Computed values

SiGe₇ (space group P3m1, No. 156), -1.5% uniaxial deformation along [0001] | PBEsol (remark: without LO-TO splitting) | top zone-centre optical mode 385 cm^-1
SiSn (space group Fm-3m), +1.5% biaxial strain in the (001) plane | MACE-MPA-0 (machine-learned potential) (remark: without LO-TO splitting) | top zone-centre optical mode 189 cm^-1